Simulation summary

* bare C54-TiSi2(001), surface Si atom (bonded to 4 Ti and 3 Si, and to Zn of the adsorbate; level with the adsorbate-free surface's top heavy atom; one of 2 alike) beside intact adsorbed ZnMe2, coverage 0.64 per nm²: r2SCAN+rVV10 (remark: the thin slab distorts; the surface is metastable, as it has a lower form) shortest bond length Si-Ti 2.50 Å, longest bond length Si-Ti 2.83 Å, shortest bond length Si-Si 2.53 Å, longest bond length Si-Si 2.59 Å, bond length Si-Zn (to the adsorbate) 2.43 Å